Computed values

Within rev-vdW-DF2, a nanosheet of α-SnSe (space group Pnma, orthorhombic) (1L) is found to have an average nearest-neighbor distance ⟨d<sub>NN</sub>⟩ of 2.722 Å, a thickness d from the bottommost to the topmost atom of 2.803 Å, a cell length a of 4.272 Å and a lattice parameter b of 4.341 Å.

Within DFT (PBEsol), the WMoN<sub>2</sub> (110) surface (space group Pmm2, orthorhombic) (7.0 Å thick) is found to have an average nearest-neighbor distance ⟨d<sub>NN</sub>⟩ of 2.076 Å, a film thickness t from the outermost nuclear positions of 5.851 Å and a minimum distance between any two atoms of 2.023 Å.

Within DFT (PBEsol), the (100) surface of alpha-cristobalite SiO2 (space group P41212) (10.1 Å film) is found to have an average nearest-neighbor distance ⟨d<sub>NN</sub>⟩ of 1.584 Å, a film thickness t from the outermost nuclear positions of 9.255 Å and a minimum distance between any two atoms of 1.531 Å.

the NiFe (11-20) surface (space group R-3m, rhombohedral) (6.2 Å thick) was studied in DFT (PBEsol), where its average nearest-neighbor distance ⟨d<sub>NN</sub>⟩ equals 2.399 Å, its film thickness t from the outermost nuclear positions equals 4.886 Å and its minimum distance between any two atoms equals 2.355 Å.

Within DFT (PBE), a (11-20) film of Sb (about 9 Å thick, with As for the outermost Sb) is found to have an average nearest-neighbor distance ⟨d<sub>NN</sub>⟩ of 2.590 Å, a thickness d from the bottommost to the topmost atom of 5.802 Å and a minimum distance d<sub>min</sub> from a substitution site to any atom in the rest of the slab of 2.761 Å.

Within DFT (PBEsol), a (10-10) thin film of AuZnGa (≈12-Å-thick layer with the outermost Au substituted by Hg, indices in the ordered crystal's lattice basis) is found to have an average nearest-neighbor distance ⟨d<sub>NN</sub>⟩ of 2.660 Å, a thickness d from the bottommost to the topmost atom of 10.95 Å and a minimum distance d<sub>min</sub> from a substitution site to any atom in the rest of the slab of 2.682 Å.

the In<sub>2</sub>AlN<sub>3</sub> (100) surface (space group Cmc2<sub>1</sub>, orthorhombic) (10.3 Å thick) was studied in DFT (PBE), where its average nearest-neighbor distance ⟨d<sub>NN</sub>⟩ equals 1.980 Å, its film thickness t from the outermost nuclear positions equals 8.344 Å and its minimum distance between any two atoms equals 1.890 Å.

Within DFT (PBEsol), the CoAuInBi (010) surface (space group Pmn2<sub>1</sub>, orthorhombic) (7.1 Å thick) is found to have an average nearest-neighbor distance ⟨d<sub>NN</sub>⟩ of 2.625 Å, a film thickness t from the outermost nuclear positions of 6.851 Å and a minimum distance between any two atoms of 2.575 Å.

Within DFT (PBE), the Rb<sub>2</sub>SnF<sub>6</sub> (10-10) surface (space group P-3m1, trigonal) (16.1 Å thick) is found to have an average nearest-neighbor distance ⟨d<sub>NN</sub>⟩ of 2.223 Å, a film thickness t from the outermost nuclear positions of 14.13 Å and a minimum distance between any two atoms of 1.993 Å.

the TaW<sub>2</sub>CN<sub>2</sub> (010) surface (space group Amm2, orthorhombic) (17.6 Å thick) was studied in DFT (PBE), where its average nearest-neighbor distance ⟨d<sub>NN</sub>⟩ equals 2.169 Å, its film thickness t from the outermost nuclear positions equals 15.86 Å and its minimum distance between any two atoms equals 2.043 Å.

the IrCoSi<sub>2</sub> (100) surface (space group P2<sub>1</sub>, monoclinic) (4.6 Å thick) was studied in DFT (PBEsol), where its average nearest-neighbor distance ⟨d<sub>NN</sub>⟩ equals 2.329 Å, its film thickness t from the outermost nuclear positions equals 2.950 Å and its minimum distance between any two atoms equals 2.285 Å.

the tapiolite FeTa<sub>2</sub>O<sub>6</sub> (100) surface (4.8 Å thick) was studied in DFT (PBEsol), where its average nearest-neighbor distance ⟨d<sub>NN</sub>⟩ equals 1.883 Å, its film thickness t from the outermost nuclear positions equals 4.590 Å and its minimum distance between any two atoms equals 1.845 Å.